DFT results

tetragonal Pa-Pd-Pt-Zn compound PaPdPtZn (P4/nmm, no. 129) / r2SCAN / heat of formation: -0.66 eV atom⁻¹
tetragonal boron trioxide (P-4n2, no. 118) / HSE06 / heat of formation: -2.44 eV atom⁻¹ [lab value: B2O3 (hexagonal, P3121): formation enthalpy = -1272.8 kJ/mol, or -2.6383 eV/atom (298 K)]
Er3Pd7P4 (C2/m) / r2SCAN / heat of formation: -1.08 eV atom⁻¹
orthorhombic potassium lithium titanium oxide KLi3TiO4 (Fmm2, no. 42) / r2SCANh / heat of formation: -2.48 eV atom⁻¹